Crystal  System  Theory  Remark  Result
a-InGaZnO (In:Ga:Zn = 1:2:1)  In atom (with a share of the trapped electrons; neighbours O at 2.06, 2.15, 2.33 and 2.64 Å; nearest metal Zn at 2.53 Å; 3.44 Å from the defect) at interstitial H (charge -1; as a hydroxyl; nearest metals Zn at 2.3 Å, Zn at 2.4 Å, Ga at 2.6 Å, Zn at 2.8 Å and Ga at 3.1 Å)  DFT (r2SCAN)  such values missed their lab check, which had only other elements; a learned potential made the glass; metals trap two of the electrons, and in HSE06 such forms are almost never as stable as charge +1; the sign means little, as η is near 1  quadrupole coupling C_Q of ¹¹⁵In -386 MHz; field-gradient asymmetry η 0.95
amorphous InZnO_x (In/Zn = 5/1)  In atom (bonded to 4 O and 1 H; to 5 O without the defect; 1.94 Å from the defect) at an O vacancy holding one H (charge +1; as H on metal; the missing O was bonded to 3 In; nearest metals In at 1.9 Å, In at 2.0 Å, In at 2.1 Å, Zn at 3.5 Å and In at 3.5 Å)  LAK on r²SCAN geometries  such values missed their lab check, which had only other elements; a learned potential made the glass  quadrupole coupling C_Q of ¹¹⁵In -169 MHz
amorphous InZnO_x (In/Zn = 2/1)  In atom (with a share of the trapped electrons; neighbours O at 2.20, 2.20, 2.25 and 2.30 Å; nearest metal Zn at 2.60 Å; 1.84 Å from the defect) at an O vacancy (charge 0; the missing O was bonded to 1 In and 2 Zn; nearest metals Zn at 1.7 Å, In at 1.8 Å, Zn at 2.4 Å, In at 3.5 Å and In at 3.5 Å)  LAK on r²SCAN geometries  such values missed their lab check, which had only other elements; a learned potential made the glass; includes a lasting rearrangement of the glass  quadrupole coupling C_Q of ¹¹⁵In -256 MHz; field-gradient asymmetry η 0.73
amorphous InZnO_x (In/Zn = 1/1)  In atom (bonded to 4 O at 2.06 to 2.11 Å), pristine structure from quench run 6  r²SCAN with semicore states  such values missed their lab check, which had only other elements; a learned potential made the glass  quadrupole coupling C_Q of ¹¹⁵In 393 MHz